Formula  Symmetry  System  Method  Remark  Result
low-density a-InGaZnO$_4$ model with ρ = 4.75 g·cm⁻³  -  H atom (neighbours Ga at 1.63 Å (which has 3 O), Zn at 1.94 Å (3 O); nearest O at 2.74 and 2.92 Å) at an O vacancy holding one H (charge +1; as H on metal; the missing O was bonded to 1 Ga and 2 Zn; nearest metals Ga at 1.8 Å, Zn at 2.1 Å, Zn at 2.8 Å, In at 3.1 Å and Ga at 3.7 Å)  r²SCAN  such values missed their lab check, which had only other elements; a learned potential made the glass  ²H quadrupole coupling constant C_Q 0.067 MHz; EFG asymmetry parameter η 0.14
amorphous SiO$_2$ surface with an OH density of 4.1 nm⁻²  -  reaction O-[C8H11O2Si]* + Ru(EtCp)2 → O-Ru(EtCp)* + [C8H11O2Si]EtCp (Ru(EtCp)2 = bis(ethylcyclopentadienyl)ruthenium) at a full inhibitor layer of trimethoxy(phenyl)silane (bound by SiPh(OMe)3 + H* → SiC8H11O2* + CH4O; 2.1 per nm²), cell footprint 1.45 nm²  r2SCAN+rVV10  not checked against measurements; one patch of a glass that a learned potential made; the slab has a lower form  adsorbed-product state energy with respect to the isolated reactants 2.07 eV
bare Ru(0001) surface  -  Cl atom (bonded to Si; one of 4 alike) of intact adsorbed Si2Cl6, at a coverage of 0.99/nm²  r2SCAN on r2SCAN+rVV10 geometries  at best metastable, as a reacted form is lower  Bader atomic charge q(Cl) in the electronic ground state -0.72 e; CLS_max − CLS_min for Cl 2p3/2 over like atoms (initial state) 0.16 eV
monoclinic hafnium(IV) oxide  -  Va$_{\mathrm{Hf}}$, charge +1, spin 1/2, about C1 symmetry, nucleus: Hf with 7 O at 2.01 to 2.36 Å, 2.1 Å from the atom with the most spin  r2SCAN on HSE06 geometries  a lower, rearranged state exists; the state is in doubt; the isotropic part lacks core polarization  ¹⁷⁷Hf Fermi contact hyperfine interaction -29.4 MHz; axial hyperfine constant b of hafnium-177 with A∥ = a + 2b 1.22 MHz
BuPO3H2 adsorbed on bare α-MoO3(010)  -  coverage 0.77 per nm², intact  RPBE-D3//r2SCAN+rVV10  not checked against measurements  E$_{ads}$ (negative for stable adsorption) -0.48 eV
reaction of adsorbed MoO$_2$Br$_2$ with adsorbed AlH$_3$ to form adsorbed AlH$_3$Br and MoO$_2$Br on Mo(110)  -  -  rev-vdW-DF2  this method missed its lab check; the path may rise further; only an estimate, as no saddle converged  E$_a$ relative to separately adsorbed reactants 0.82 eV
gas-phase dissociation InCl2(OSiMe3)⁻ → InCl(OSiMe3) + Cl⁻  -  -  ωB97M-V//ωB97X-D3(BJ)  not checked against measurements  ΔE$_{diss}$(0 K) 2.47 eV
β-gallium sesquioxide  -  Ca$_{\mathrm{Ga}}$, ground-state configuration in each charge state  DD-r2SCAN  not checked against measurements  Ω$_{rel}$ for q = +1 with E$_F$ at the valence-band maximum 13.8 Å³; relaxation volume at charge +1, Fermi level at the bottom of the conduction band 21.0 Å³
elemental silicon  -  Tc$_{\mathrm{i}}$, overall spin moment 0 μB when the defect charge is +1, 1 μB when it is 0  HSE06  -  ε(0/+1) − E$_v$ 0.62 eV; E$_c$ − ε(0/+1) 0.52 eV
gas-phase oxygen transfer Ru(chd)(CO)2 + N2O → RuO(chd)(CO)2 + N2  -  chd: 1,3-cyclohexadiene  ωB97M-V//ωB97X-D3(BJ)  this method missed its lab check on activation energies; a lower saddle may exist  enthalpy barrier at 298 K with respect to the free reactants on the singlet potential energy surface 116.8 kJ/mol
gold  -  Si$_{\mathrm{Au}}$  PBEsol  this method missed its lab check  change in defect formation energy at -1.5% volumetric strain under hydrostatic deformation -28 meV; change in defect formation energy at +1.5% volumetric strain under hydrostatic deformation 24 meV; formation energy shift under -2% in-plane biaxial strain on (111) -95 meV; formation energy shift under +2% in-plane biaxial strain on (111) -45 meV; ΔE$_f$ at -1% strain under uniaxial stress along [100] -8 meV; ΔE$_f$ at +1% strain under uniaxial stress along [100] -6 meV
the third transition state in the aqueous cleavage of the Si-N bond of Si(NH2)3-NH2 (a cluster model of silicon nitride) by water (helped by ethylenediamine)  -  3 further explicit waters, etchant at 1 mol/L, associative path; at this point: Si-N breaks  B3LYP-D4/C-PCM  -  length of the Si–N bond to the leaving group 2.471 Å; imaginary-mode frequency ν$_i$ (magnitude) 158 cm⁻¹
reaction Mo(NH3)(Cp)* → Mo(NH3)* + (Cp)* on Mo/N-terminated β-Mo2N(001)  -  -  r2SCAN+rVV10//rev-vdW-DF2  this method puts whole depositions too far uphill  energy change of the surface reaction, each species adsorbed on its own 0.07 eV
substitutional Hf at the Ti site 1.0 Å below the Si-terminated C54-TiSi$_2$(111) surface  -  cell edges a₀ < b₀ < c₀  BEEF-vdW on rescaled rev-vdW-DF2 geometries  the same calculation in rev-vdW-DF2 missed its lab check on pure metals; the clean surface is partly reconstructed  Hf_Ti defect formation energy with chemical potentials from solid Hf and solid Ti 0.29 eV; energy of segregation from the corresponding site 4.7 Å deep to this site (negative if favorable) -0.10 eV
the gas-phase dissociative ionization e⁻ + BCl(OEt) → B(OEt) + Cl⁺ + 2 e⁻  -  -  PBE0-D3(BJ)//ωB97X-D3(BJ)  not checked against measurements  reaction threshold energy from thermochemistry at 0 K 16.39 eV
diamond (carbon)  -  Va$_{\mathrm{C}}$, charge +1, spin 1/2, about C2v symmetry, nucleus: C with 4 C at 1.50 to 1.56 Å, 1.5 Å from the atom with the most spin, mean of 4 alike  HSE06  -  principal ¹³C hyperfine coupling constant of smallest magnitude -13.2 MHz; middle principal component of the carbon-13 HFC tensor (ordered by magnitude) -16.3 MHz; ¹³C hyperfine tensor eigenvalue with the largest absolute value -17.5 MHz; core spin-polarisation contribution to the ¹³C Fermi contact term 1.73 MHz
Si$_{27}$C$_{18}$O$_{45}$H$_{54}$ model of organosilicate glass (SiCOH) with a methyl-to-silicon ratio of 2:3  -  reaction Si-O + H2S → Si-SH + H-O of one molecule with one Si-O bond, IS, molecule beside a single 1.63 Å bond chosen for low E$_{TS}$, 4 O around the attacked Si and 2 Si around the leaving O, whose other bond lies at 126° to this one  r2SCAN+rVV10  the glass is a bond-switching model  Bader charge on Si at the site of attack 3.26 e; Bader effective charge of the departing O atom -1.64 e; Bader effective charge of the S atom originating from the molecule 0.07 e; atoms-in-molecules (AIM) net charge of the transferred hydrogen -0.02 e
SiCl2I2 adsorbed on Si-terminated hexagonal MoSi2(10-11)  -  -  r2SCAN+rVV10//rev-vdW-DF2  the same calculation in rev-vdW-DF2 missed its lab check  adsorption energy (negative values indicate binding) -0.65 eV; E$_{form}$ using HCl, SiH$_4$, HI and H$_2$ gases as references -3.64 eV
HfO$_2$:In (6.25 cat%) in the monoclinic P21/c phase with compensating V_O on 1.56% of sites  -  -2% biaxial strain relative to the polar phase's (111) plane, lowest-energy orientation for this phase, one Hf$_{30}$In$_2$O$_{63}$ SQS cell  r²SCAN  not checked against measurements; the monoclinic phase is strongly distorted  mean strain-clamped static permittivity, electronic plus ionic 20.5; ε$_{zz}$(0) at fixed strain, z along the film normal, long axis ≈55° and twofold axis ≈55° from z, z within its acute angle 20.1; ε$_∞$ (mean) 4.51; lowest principal static dielectric constant at constant strain 14.6; intermediate principal static κ at fixed strain 20.3; largest principal static relative permittivity ε^S 26.4
4H-carborundum  P6$_3$mc  (C$_{\mathrm{Si}}$–H$_{\mathrm{i}}$) defect complex, 4H polytype, charge 0, spin 1/2, on the hexagonal site of Si, about Cs symmetry, nucleus: C with 4 Si at 1.88 to 1.89 Å, 4.35 Å from the atom with the most spin, mean of 2 alike  HSE06  -  principal ¹³C hyperfine coupling constant of smallest magnitude 18.0 MHz; middle principal component of the carbon-13 HFC tensor (ordered by magnitude) 18.0 MHz; ¹³C hyperfine tensor eigenvalue with the largest absolute value 23.0 MHz; core spin-polarisation contribution to the ¹³C Fermi contact term -1.27 MHz
gaseous Zr(NH2)(NMe2)⁻  -  doublet, anion of: amido(dimethylamido)zirconium  ωB97X-D3(BJ)  -  shortest centre–ligand Zr–N bond distance 2.065 Å; longest Zr(center)–N(ligand) distance 2.074 Å; nitrogen–zirconium–nitrogen angle 133 °
Ga3≡N• dangling bond near the HfO$_2$/GaN(0001) interface  -  1.1 Å into the GaN from interface 2, the N face, (000-1), of GaN against HfO2, total charge 0, reaction: N• + H2 → N-H + H  HSE06  one path at one site in one model; the released atom ends up bonded, not free; may include a change elsewhere in the stack; the start is hardly a minimum; not checked against measurements  energy of the reaction-path starting point relative to the neutral dangling bond and H$_2$ at infinite separation 0.77 eV
otherwise adsorbate-free Ge$_{0.875}$Sn$_{0.125}$(001) 2×1 surface, epitaxially strained to Ge (−1.9%)  -  reaction Cl* + H* → HCl(g) (recombinative desorption) at the two atoms of one dimer (Ge-Cl and Ge-H), cell cross-section 2.56 nm² parallel to the surface  rev-vdW-DF2//r2SCAN+rVV10  not checked against measurements; one random arrangement of the alloy  energy of reaction to the separated products 1.52 eV; energy change of reaction up to the adsorbed products 1.29 eV; energy cost of desorbing the gaseous product from the surface 0.23 eV
monoclinic (P21/c) HfO2 with Eu on 12.5% of the cation sites and compensating vacancies on 3.12% of the O sites  -  stress-free, one quasi-random Hf28Eu4O62 cell  LDA  not checked against measurements  ε$_∞$ (mean) 4.88
reaction Ni(CH2CHCH2)(Cp)* → Ni(cyclo[CCHCHCHCH])(CH2CHCH2)* + H* on Si-terminated NiSi2(111) precovered with 5.2 I per nm²  -  1.15 nm² of surface per periodic cell  harmonic transition-state theory on r2SCAN+rVV10//rev-vdW-DF2  the same calculation in rev-vdW-DF2 missed its lab check on clean surfaces' barriers; the surface itself rearranges; DFT didn't follow the whole path; may be too fast, as any rise to the separated fragments isn't counted  log10 of the rate constant of the forward reaction in s⁻¹ at 200 °C -9.6; log10 of the rate constant of the forward reaction in s⁻¹ at 300 °C -5.8; log10 of the rate constant of the forward reaction in s⁻¹ at 400 °C -3.1; log10 of the reactive sticking probability at 300 °C, assuming no blocking by the layer -14.8
polar Pca2₁ phase of HfO$_2$ with 6.25 cat.% Sc and compensating vacancies on 1.56% of O sites  -  Hf$_{30}$Sc$_2$O$_{63}$ SQS (one configuration), (111) film, in-plane strain -1% biaxial, single domain, long axis labelled 1, polarization axis labelled 3 with its sense taken from the fluorite parent  r²SCAN  not checked against measurements  stiffness coefficient C44 92 GPa; stiffness coefficient C55 92 GPa; stiffness coefficient C66 130 GPa
amorphous 3:1:1 indium-gallium-zinc oxide  -  In atom (bonded to 5 O; 3.90 Å from the defect) at an O vacancy holding two H (charge +2; as one H on metal and a hydroxyl; the missing O was bonded to 2 In and 2 Zn; nearest metals In at 2.0 Å, Zn at 2.2 Å, In at 2.4 Å, Zn at 2.7 Å and Zn at 3.1 Å)  r²SCAN  not checked against measurements; a learned potential made the glass; without the cell's charged background, about 0.2 eV higher per unit of positive charge; with the core hole its sign may differ  initial-state chemical shift of the In 1s binding energy from its mean in the defect-free film 0.25 eV; initial-state In 1s core-level shift (CLS) from the same atom's binding energy in the pristine structure 0.17 eV
reaction of the adsorbed tetramethylethylenediamine complex Co(tmeda)Cl$_2$ with adsorbed AlH$_3$ to yield the adsorbates Co(tmeda)Cl and AlH$_3$Cl on CoAl(110) terminated by aluminum and cobalt  -  tmeda: tetramethylethylenediamine  RPBE//rev-vdW-DF2  may include the slab's own magnetism; only an estimate, as no saddle converged; further bonds break past the saddle  E$_a$ relative to separately adsorbed reactants 0.22 eV
gaseous GeBr3  -  name: tribromogermyl radical  CCSD(T)//ωB97X-D3(BJ)  not checked against measurements  vertical ionisation energy (VIE) 9.01 eV; adiabatic IE 8.06 eV; vertical electron affinity EA_v 3.05 eV; adiabatic EA 3.86 eV; anion vertical detachment energy 4.41 eV
pristine W(110)  -  reaction [C3H7O]* + Hf(NMe2)4 → NMe2* + [C3H7O]Hf(NMe2)3 (Hf(NMe2)4 = tetrakis(dimethylamido)hafnium) at a full inhibitor layer of isopropanol (bound by iPrOH → C3H7O* + ½ H2; 4.0 per nm²), cell footprint 1.48 nm²  optB88-vdW//r2SCAN+rVV10  not checked against measurements; a structure isn't fully relaxed; includes a rearrangement of the surface; the top may be a constrained point on the way into the layer  energy of the transition state with respect to the separated reactants 1.64 eV
bare Ru(0001) versus methylated amorphous SiO2 (a model of SiOCH), with 2.8 Si-CH3 and 1.4 OH per nm²  -  initial uptake of (2,4-dimethylpentadienyl)(ethylcyclopentadienyl)ruthenium after the inhibitor acetylacetone (enol) (100 Pa; a layer with a one-molecule gap in each cell wherever it stays), precursor at 10 Pa  transition-state theory on optB88-vdW//r2SCAN+rVV10 (no better than guessing on published processes)  r2SCAN+rVV10 missed its lab check on sticking probabilities; first steps on ideal surfaces, not a film's selectivity; one patch of a glass that a learned potential made; the slab may have a lower form; this approach missed its lab check on selectivity; uptake on Ru(0001) may be too high; uptake on SiOCH may be too low  log10 of the ratio of the uptake rate on Ru(0001) to that on SiOCH at 250 °C 7.5; log10 of the ratio of the uptake rate on Ru(0001) to that on SiOCH at 350 °C 6.1
surface reaction Ir(CH$_2$CHCH$_2$)$_2$_ads → Ir(CH$_2$CHCH$_2$)(CH$_2$CHCH)_ads + H_ads on single-crystal Ir(111)  -  -  RPBE//rev-vdW-DF2  this method puts whole depositions too far uphill  energy change of the surface reaction, each species adsorbed on its own -0.25 eV